Simulation summary

According to DFT-r2SCAN, Zr4AsSe5 (C2/m, No. 12) has a G of 40.6 GPa, a Young's modulus E of 101 GPa, a Poisson's ratio ν of 0.24, a theoretical density of 5.82 g/cm^3, a bulk modulus under hydrostatic loading of 63.7 GPa and a universal anisotropy index A^U of 0.73.

According to r2SCAN+rVV10, In4GeSb2Te (I-42m, No. 121) has a G of 21.5 GPa, a Young's modulus E of 55.7 GPa, a Poisson's ratio ν of 0.30, a theoretical density of 5.60 g/cm^3, a bulk modulus under hydrostatic loading of 45.5 GPa and a universal anisotropy index A^U of 0.61.